Simulation summary

| formula | symmetry | case | theory | remark | length of the most compressed Zn-Se bond, Se core [Å] | longest Zn–Se bond length in the Se dislocation core [Å] | length of the Se-Se bond at the Se dislocation core [Å] |
|---|---|---|---|---|---|---|---|
| ZnSe | F-43m | perfect 60° dislocation, Burgers vector 1/2⟨110⟩, line along ⟨110⟩, glide plane (111), core structure: glide set, with a 5/7 ring and a single period, dipole array with cores 20 Å apart | r2SCAN meta-GGA | not checked against measurements | 2.38 | 2.61 | 2.43 |